Computed values

Formula  System  Functional  Remark  Adsorption energy before reaction (negative if bound) [eV]  Energy of the separated products relative to the separated reactants [eV]  Energy change from the separated reactants to the products as adsorbed, desorption not included [eV]  Energy change on desorption of the gaseous product [eV]
α-cristobalite SiO2(101), θ(F) = 4.9 nm⁻²  ligand transfer F* + B(OCH3)3 → OCH3* + BF(OCH3)2, which hands OCH3 to a top Si atom (originally bonded to 3 O and 1 F), 1.63 nm² cell  ωB97M-V//r2SCAN+rVV10 with a CCSD(T) cluster correction  not checked against measurements  -0.41  0.11  -0.33  0.44